PBE predicts that Fe6GeAs2 in P-62m has a magnetic moment per atom of 1.26 μ_B/atom.
r2SCAN gives rhombohedral ZnIr2Ba in R-3m (remark: the magnetic order is undecided) a magnetic moment per atom of 0.06 μ_B/atom.